First-principles data

harmonic transition-state theory on RPBE//rev-vdW-DF2 run on the reaction SiClCH3* → CH3* + SiCl* on Cu(111) finished: log10 of the forward rate constant in s⁻¹ (200 °C) = -1.6, log10 of the forward rate constant in s⁻¹ (300 °C) = 0.8, log10 of the forward rate constant in s⁻¹ (400 °C) = 2.5, log10 of the backward rate constant in s⁻¹ (300 °C, per site at unit coverages) = 9.4
harmonic transition-state theory on rev-vdW-DF2 run on C₆H₆(ad) → cyclo-CCHCHCHCHCH(ad) + H(ad) on rhodium (211) (remark: this method missed its lab check on barriers) finished: log10 of the forward rate constant in s⁻¹ (200 °C) = 5.6, log10 of the forward rate constant in s⁻¹ (300 °C) = 7.0, log10 of the forward rate constant in s⁻¹ (400 °C) = 8.0, log10 of the backward rate constant in s⁻¹ (300 °C, per site at unit coverages) = 7.3, log10 of the reaction probability per collision from the gas (300 °C) = 0.0
harmonic transition-state theory on RPBE//rev-vdW-DF2 run on reaction SiH4* + Cl* → SiH3* + HCl* on Co/Si-terminated CoSi(100) precovered with 8.5 Cl per nm², 1.17 nm² of surface per periodic cell (remark: the surface itself rearranges; the layer rearranges into a higher form than its reference, and a lower one may exist; the barrier may be too high, as the path starts above the reactants' lowest state) finished: log10 of the forward rate constant in s⁻¹ (200 °C, per site at unit coverages) = -19.0, log10 of the forward rate constant in s⁻¹ (300 °C, per site at unit coverages) = -13.9, log10 of the forward rate constant in s⁻¹ (400 °C, per site at unit coverages) = -10.4
harmonic transition-state theory on rev-vdW-DF2 run on bond-breaking step that turns adsorbed CH₃CH₂CH₂CH into adsorbed CH₃CH₂CH₂C plus hydrogen adatom on N/Ti-terminated TiN(100) (remark: this method missed its lab check on barriers) finished: log10 of the forward rate constant in s⁻¹ (200 °C) = 2.5, log10 of the forward rate constant in s⁻¹ (300 °C) = 4.4, log10 of the forward rate constant in s⁻¹ (400 °C) = 5.7, log10 of the backward rate constant in s⁻¹ (300 °C, per site at unit coverages) = 10.0
harmonic transition-state theory on r2SCAN+rVV10//rev-vdW-DF2 run on the reaction Ni(cyclo[CCHCHCHCH])(CH2CHCH2)* → Ni(CH2CHCH2)* + cyclo[CCHCHCHCH]* on Ni/Si-terminated NiSi(111) (remark: the same calculation in rev-vdW-DF2 missed its lab check on barriers; the barrier may be far too high, as the path may not begin at the reactant's lowest pose; DFT didn't follow the whole path) finished: log10 of the forward rate constant in s⁻¹ (200 °C) = 7.4, log10 of the forward rate constant in s⁻¹ (300 °C) = 8.3, log10 of the forward rate constant in s⁻¹ (400 °C) = 8.8, log10 of the backward rate constant in s⁻¹ (300 °C, per site at unit coverages) = 2.3
harmonic transition-state theory on RPBE//rev-vdW-DF2 run on O₂(ad) → 2 O(ad) on Ru(0001) (EtCp precoverage: 1.9 nm⁻²), 1.59 nm² of surface per periodic cell (remark: an adsorbed state may be short-lived; no saddle, as the path falls straight to the products) finished: log10 of the forward rate constant in s⁻¹ (200 °C) = 9.7, log10 of the forward rate constant in s⁻¹ (300 °C) = 10.3, log10 of the forward rate constant in s⁻¹ (400 °C) = 10.8
harmonic transition-state theory on optB88-vdW//rev-vdW-DF2 run on surface reaction CH₂C_ads → CH₂_ads + C_ads at the Al-terminated (100) surface of RuAl (remark: the same calculation in rev-vdW-DF2 missed its lab check on barriers) finished: log10 of the forward rate constant in s⁻¹ (200 °C) = -3.6, log10 of the forward rate constant in s⁻¹ (300 °C) = -0.7, log10 of the forward rate constant in s⁻¹ (400 °C) = 1.3, log10 of the backward rate constant in s⁻¹ (300 °C, per site at unit coverages) = 2.3
harmonic transition-state theory on RPBE//rev-vdW-DF2 run on Al(Me-amd)(C₂H₅)* → Al(C₂H₅)* + Me-amd* on Al/Co-terminated CoAl(110), Me-amd: N,N'-dimethylacetamidinate finished: log10 of the forward rate constant in s⁻¹ (200 °C) = 8.7, log10 of the forward rate constant in s⁻¹ (300 °C) = 9.2, log10 of the forward rate constant in s⁻¹ (400 °C) = 9.6, log10 of the backward rate constant in s⁻¹ (300 °C, per site at unit coverages) = 6.9
harmonic transition-state theory on optB88-vdW//rev-vdW-DF2 run on dissociation step MoO₂(NH₂)Cl₂(ad) → MoO₂Cl₂(ad) + NH₂(ad) on β-Mo₂N(001) with mixed Mo/N termination (remark: the same calculation in rev-vdW-DF2 missed its lab check on barriers) finished: log10 of the forward rate constant in s⁻¹ (200 °C) = 7.7, log10 of the forward rate constant in s⁻¹ (300 °C) = 8.7, log10 of the forward rate constant in s⁻¹ (400 °C) = 9.3, log10 of the backward rate constant in s⁻¹ (300 °C, per site at unit coverages) = 2.8
harmonic transition-state theory on rev-vdW-DF2 run on MoO(OH)* + H* -> MoO* + H₂O* on Mo (321) (remark: this method missed its lab check on barriers; only an estimate, as no saddle converged) finished: log10 of the forward rate constant in s⁻¹ (200 °C, per site at unit coverages) = -2.3, log10 of the forward rate constant in s⁻¹ (300 °C, per site at unit coverages) = 0.4, log10 of the forward rate constant in s⁻¹ (400 °C, per site at unit coverages) = 2.2, log10 of the backward rate constant in s⁻¹ (300 °C, per site at unit coverages) = 11.2
harmonic transition-state theory on rev-vdW-DF2 run on the reaction cyclo[CCCHCHCHCH]* → CCHCHCHCHC* on Si-terminated C54-TiSi2(111) (remark: this method missed its lab check on barriers; the surface itself rearranges; a much lower path may exist) finished: log10 of the forward rate constant in s⁻¹ (200 °C) = -8.2, log10 of the forward rate constant in s⁻¹ (300 °C) = -4.6, log10 of the forward rate constant in s⁻¹ (400 °C) = -2.0, log10 of the backward rate constant in s⁻¹ (300 °C) = 3.6
harmonic transition-state theory on r2SCAN+rVV10//rev-vdW-DF2 run on reaction SiH2OCH3* → SiHOCH3* + H* on Si-terminated ZrSi2(021) (axes c < a < b) (remark: the same calculation in rev-vdW-DF2 missed its lab check on barriers) finished: log10 of the forward rate constant in s⁻¹ (200 °C) = 7.4, log10 of the forward rate constant in s⁻¹ (300 °C) = 8.3, log10 of the forward rate constant in s⁻¹ (400 °C) = 8.9, log10 of the backward rate constant in s⁻¹ (300 °C, per site at unit coverages) = 7.1
harmonic transition-state theory on rev-vdW-DF2 run on the reaction CH2C* → CH2* + C* on Si-terminated NbSi2(10-12) (remark: this method missed its lab check on barriers) finished: log10 of the forward rate constant in s⁻¹ (200 °C) = 0.7, log10 of the forward rate constant in s⁻¹ (300 °C) = 2.8, log10 of the forward rate constant in s⁻¹ (400 °C) = 4.3, log10 of the backward rate constant in s⁻¹ (300 °C, per site at unit coverages) = 5.8
harmonic transition-state theory on r2SCAN+rVV10//rev-vdW-DF2 run on P2* ⟶ 2 P* on Al₃Ti(110) with Al termination (remark: the same calculation in rev-vdW-DF2 missed its lab check on barriers) finished: log10 of the forward rate constant in s⁻¹ (200 °C) = 8.2, log10 of the forward rate constant in s⁻¹ (300 °C) = 9.0, log10 of the forward rate constant in s⁻¹ (400 °C) = 9.6, log10 of the backward rate constant in s⁻¹ (300 °C, per site at unit coverages) = 11.2
harmonic transition-state theory on r2SCAN+rVV10//rev-vdW-DF2 run on the reaction Si2Cl6* → SiCl2SiCl3* + Cl* on Si-terminated CoSi2(111) precovered with 2.7 Co per nm², 1.12 nm² cell (remark: the same calculation in rev-vdW-DF2 missed its lab check on clean surfaces' barriers; may include the slab's own magnetism; DFT didn't follow the whole path; the saddle is mainly another motion than the bond's breaking) finished: log10 of the forward rate constant in s⁻¹ (200 °C) = 11.4, log10 of the forward rate constant in s⁻¹ (300 °C) = 11.6, log10 of the forward rate constant in s⁻¹ (400 °C) = 11.7, log10 of the reaction probability per collision from the gas (300 °C) = 0.0
harmonic transition-state theory on rev-vdW-DF2 run on cleavage of hydrogen from surface-bound Mo(OH)Cl₄, with MoOCl₄ and H both staying adsorbed, on Mo₃Si(110) terminated by silicon (remark: this method missed its lab check on barriers) finished: log10 of the forward rate constant in s⁻¹ (200 °C) = 4.0, log10 of the forward rate constant in s⁻¹ (300 °C) = 5.6, log10 of the forward rate constant in s⁻¹ (400 °C) = 6.7, log10 of the backward rate constant in s⁻¹ (300 °C, per site at unit coverages) = 5.3
harmonic transition-state theory on r2SCAN+rVV10//rev-vdW-DF2 run on the reaction SiH2Cl2* → SiH2Cl* + Cl* on Sc/Si-terminated ScSi(010) (axes c < a < b) (remark: the same calculation in rev-vdW-DF2 missed its lab check on barriers; it probably has a faster way to split; no saddle was found on the path) finished: log10 of the forward rate constant in s⁻¹ (200 °C) = 13.0, log10 of the forward rate constant in s⁻¹ (300 °C) = 13.1, log10 of the forward rate constant in s⁻¹ (400 °C) = 13.1, log10 of the reaction probability per collision from the gas (300 °C) = 0.0
harmonic transition-state theory on optB88-vdW//rev-vdW-DF2 run on the reaction AlH2(N(CH3)3)* → AlH2* + N(CH3)3* on Ir(111) (remark: the same calculation in rev-vdW-DF2 missed its lab check on barriers) finished: log10 of the forward rate constant in s⁻¹ (200 °C) = -1.3, log10 of the forward rate constant in s⁻¹ (300 °C) = 1.3, log10 of the forward rate constant in s⁻¹ (400 °C) = 3.1
harmonic transition-state theory on RPBE//rev-vdW-DF2 run on reaction Ru(Me-amd)2(CO)* → Ru(Me-amd)2* + CO* on Ru/Si-terminated CsCl-type RuSi(110), Me-amd: N,N'-dimethylacetamidinate finished: log10 of the forward rate constant in s⁻¹ (200 °C) = 0.1, log10 of the forward rate constant in s⁻¹ (300 °C) = 2.4, log10 of the forward rate constant in s⁻¹ (400 °C) = 4.1, log10 of the backward rate constant in s⁻¹ (300 °C, per site at unit coverages) = -1.8
harmonic transition-state theory on RPBE//rev-vdW-DF2 run on the reaction Ni(tmeda)Cl2* → NiCl2* + tmeda* on Ni-terminated δ-Ni2Si(100) (axes b < a < c), tmeda: tetramethylethylenediamine (remark: may be bound too weakly, as this method favours another spin; the path may rise further; only an estimate, as no saddle converged) finished: log10 of the forward rate constant in s⁻¹ (200 °C) = 11.0, log10 of the forward rate constant in s⁻¹ (300 °C) = 11.4, log10 of the forward rate constant in s⁻¹ (400 °C) = 11.6, log10 of the backward rate constant in s⁻¹ (300 °C, per site at unit coverages) = -0.5, log10 of the reaction probability per collision from the gas (300 °C) = -0.1
harmonic transition-state theory on optB88-vdW//rev-vdW-DF2 run on reaction IrCp(CO)* → Ir(CO)* + (Cp)* on Si-terminated IrSi(011) (axes b < a < c) (remark: the same calculation in rev-vdW-DF2 missed its lab check on barriers) finished: log10 of the forward rate constant in s⁻¹ (200 °C) = 9.0, log10 of the forward rate constant in s⁻¹ (300 °C) = 9.7, log10 of the forward rate constant in s⁻¹ (400 °C) = 10.2, log10 of the backward rate constant in s⁻¹ (300 °C, per site at unit coverages) = 7.0
harmonic transition-state theory on r2SCAN+rVV10//rev-vdW-DF2 run on reaction IrCp(CO)2* → IrCp(CO)* + CO* on Al/Ir-terminated IrAl(110) (remark: the same calculation in rev-vdW-DF2 missed its lab check on barriers) finished: log10 of the forward rate constant in s⁻¹ (200 °C) = 10.3, log10 of the forward rate constant in s⁻¹ (300 °C) = 10.7, log10 of the forward rate constant in s⁻¹ (400 °C) = 11.0, log10 of the backward rate constant in s⁻¹ (300 °C, per site at unit coverages) = 3.9, log10 of the reaction probability per collision from the gas (300 °C) = 0.0
harmonic transition-state theory on r2SCAN+rVV10//rev-vdW-DF2 run on the reaction Hf(N(CH3)2)2* → Hf(CH3NCH2)(N(CH3)2)* + H* on Si-terminated HfSi(210) (axes b < c < a) (remark: the same calculation in rev-vdW-DF2 missed its lab check on barriers; the barrier may be too low, as DFT didn't follow the whole path) finished: log10 of the forward rate constant in s⁻¹ (200 °C) = 6.7, log10 of the forward rate constant in s⁻¹ (300 °C) = 7.8, log10 of the forward rate constant in s⁻¹ (400 °C) = 8.5, log10 of the backward rate constant in s⁻¹ (300 °C, per site at unit coverages) = 7.3
harmonic transition-state theory on optB88-vdW//rev-vdW-DF2 run on surface reaction CH₂OH(ad) → CH₂(ad) + OH(ad) on Si-terminated MoSi₂(10-11) (hexagonal phase) (remark: the same calculation in rev-vdW-DF2 missed its lab check on barriers; the surface itself rearranges) finished: log10 of the forward rate constant in s⁻¹ (200 °C) = 6.3, log10 of the forward rate constant in s⁻¹ (300 °C) = 7.6, log10 of the forward rate constant in s⁻¹ (400 °C) = 8.5